Calculated properties

At the PBE level, WVB2 (Pmm2) (on the lattice of WVC2) shows a near-Fermi-level density of states (DOS, window half-width ≈ 0.2 eV) of 0.875 states/eV per atom and a ⟨v_F⟩ of 2.747 10⁵ m/s. At the PET-OMat-S (machine-learned potential) level, TiVO4 (Pc) (ε_biax = +3% in the (010) plane, all other strains zero) shows an elastic strain energy of 22.01 meV/atom and a mean in-plane stress σ_∥ (positive = tensile) of 10.25 GPa.